compound, system, theory, Hf 5d character of the added electron's orbital in the dissociated anion [%], Hf 6s character of the added electron's orbital in the dissociated anion [%], excess-electron MO character beyond the occupied free-atom AO shells in the dissociated anion [%], root-mean-square radius of the orbital occupied by the excess electron in the dissociated anion [Å]
gaseous HfCl2(NH3), name: amminedichlorohafnium, ωB97M-V//ωB97X-D3(BJ), 89, 5, 6, 1.6